Simulation summary

rhombohedral SrCa2N (R-3m, rhombohedral) / r²SCAN+rVV10 / ε1 at 633 nm -2.6 / imaginary part of the dielectric constant at a wavelength of 633 nm 6.2
Chevrel-phase SrMo6Se8 / DFT-r2SCAN / ε1 at 633 nm 14 / imaginary part of the dielectric constant at a wavelength of 633 nm 5.1
MgAg2Ga (P63/mmc) / DFT-r2SCAN / ε1 at 633 nm -10 / imaginary part of the dielectric constant at a wavelength of 633 nm 21
cubic LiMgAuSn (F-43m, cubic) / DFT-r2SCAN / ε1 at 633 nm 13 / imaginary part of the dielectric constant at a wavelength of 633 nm 24
orthorhombic Hf2CuAl (Amm2, orthorhombic) / DFT-r2SCAN / ε1 at 633 nm -1.1 / imaginary part of the dielectric constant at a wavelength of 633 nm 12
tetragonal Ba2CoCuN (P4/mmm, tetragonal) / DFT-r2SCAN / ε1 at 633 nm 6.0 / imaginary part of the dielectric constant at a wavelength of 633 nm 12
monoclinic Ta2IrTe6 (C2/m, monoclinic) / r²SCAN+rVV10 / ε1 at 633 nm 4.8 / imaginary part of the dielectric constant at a wavelength of 633 nm 7.0
Ca2Zn3GaGe4 (P-4m2) / DFT-r2SCAN / ε1 at 633 nm 7.1 / imaginary part of the dielectric constant at a wavelength of 633 nm 25
MgZn2-type HoRe2 / DFT-r2SCAN / ε1 at 633 nm -8.0 / imaginary part of the dielectric constant at a wavelength of 633 nm 29
hexagonal VRuB (P-62m, hexagonal) / DFT-r2SCAN / ε1 at 633 nm 21 / imaginary part of the dielectric constant at a wavelength of 633 nm 29
cubic TaMnRuIr (F-43m, cubic) / DFT-r2SCAN / ε1 at 633 nm 20 / imaginary part of the dielectric constant at a wavelength of 633 nm 18
tetragonal SrCrCuAs2 (I-4m2, tetragonal) / DFT-r2SCAN / ε1 at 633 nm 7.7 / imaginary part of the dielectric constant at a wavelength of 633 nm 7.6